{"compound": "Cu2InGaSeS3", "space_group": "P1", "method": "r2SCAN", "energy of formation [eV per atom]": -0.64}
{"compound": "L21 AlZrPd₂", "method": "G0W0 from r²SCAN", "lifetime of electrons at 2 eV by G0W0 [fs]": 6.0, "inelastic mean free path of electrons at 2 eV by G0W0 [nm]": 2.02, "inelastic mean free path of electrons at 5 eV by G0W0 [nm]": 1.1, "lifetime of holes at 2 eV by G0W0 [fs]": 5.0, "inelastic mean free path of holes at 2 eV by G0W0 [nm]": 2.9}
{"compound": "BeCd₂Te₃", "space_group": "No. 36", "method": "HSE06", "energy of formation [eV per atom]": -0.54}
{"compound": "CuPd₆Mn₂", "space_group": "No. 136", "method": "r²SCAN+rVV10", "volume [Å³ per atom]": 14.3}
{"compound": "GeSi₃O₈", "space_group": "No. 154", "method": "HSE06", "energy of formation [eV per atom]": -2.61}
{"compound": "Zn2HfO4", "space_group": "C2/m", "method": "HSE06", "calculated band gap [eV]": 4.56}
{"compound": "AlTcNb", "space_group": "No. 38", "method": "r2SCAN", "remark": "the magnetic order is undecided", "largest atomic moment [μB]": 0.19, "magnetisation [T]": 0.03, "size of the spin polarisation at Fermi level [%]": 3, "lead of parallel spins over the best other order [meV per magnetic atom]": 0.0}
{"compound": "Zn₂IrSc₃", "space_group": "No. 65", "method": "r2SCAN", "density [g/cm³]": 7.14, "energy above competing phases [meV/atom]": 4, "cohesive energy [eV/atom]": 4.36, "states at Fermi level [per eV per atom]": 0.59}